With HSE06@PBE, we obtain for CdZn3Se2Te2 [Pm] a calculated energy band gap of 1.46 eV.
Calculations on ordered Sc0.8Al0.2N [I4/mmm] (uniaxial [100] strain of -2%) with PBE+rVV10L yield a calculated energy band gap of 0.00 eV.
Calculations on Cu2PdSn [Fm-3m] with TPSS yield a DOS near E_F (about ±0.2 eV) of 0.332 states/eV per atom and an avg. Fermi velocity v_F of 9.763 10⁵ m/s.
Calculations on Li6CaCl8 [Fm-3m] with MACE-MPA-0 (machine-learned potential) (remark: without LO-TO splitting) yield an ω_max(Γ) of 369 cm^-1.